Within PET-MAD-S 1.6 (machine-learned potential), BiInO3 (R3c) is found to have a κ$_{l}$,avg (300 K) of 4.335 W/m·K, a 300 K lattice thermal conductivity (LTC) transverse to the c axis of 4.351 W/m·K, a c-axis lattice thermal conductivity at 300 K of 4.303 W/m·K and a mean phonon thermal conductivity κ$_{ph}$ at 300 K, excluding phonon-isotope scattering of 4.336 W/m·K.

monoclinic potassium ozonide (No. 4) was studied in r2SCAN meta-GGA (remark: doubtful: differences from other cells or methods may come from unequal k-meshes, smearings or other settings; without LO-TO splitting), where its maximum zone-center phonon frequency (no LO-TO splitting) equals 1083 cm⁻¹.